Computed values

cobalt sulphate in No. 63 (-2.4% (100) biaxial strain) was studied in r2SCAN, where its calculated band gap equals 1.5 eV.
tetramanganese nitride in No. 221 (+2.4% (111) biaxial strain) was studied in PBEsol (remark: doubtful), where its calculated band gap equals 0.0 eV.
Mg2Mn2N in No. 123 was studied in LDA, where its calculated band gap equals 0.0 eV.
α-niobium subcarbide in No. 62 (+1.5% (001) biaxial strain) was studied in LDA, where its calculated band gap equals 0.0 eV. Experiment gives unstrained NbC0.5 (alloy, orthorhombic) a band gap of 0 eV (a metal, no gap).